DFT results

According to r2SCAN + harmonic transition-state theory, an O vacancy near the interface of Al2O3 on As-terminated In0.5Ga0.5As(001) (1.8 Å into the amorphous Al2O3 from interface 1, the upper As-terminated (001) face of In0.5Ga0.5As against Al2O3, total charge +2, reaction: H in the O vacancy + H on a nearby anion → the vacancy + H2) (remark: one path at one site in one model; the H2 is bound to the site; only H's modes are counted, with one too many at the saddle; no tunnelling; not checked against measurements) has a kr,H/kr,D at 125 °C of 1.3 and a kr,H/kr,D at 400 °C of 1.3.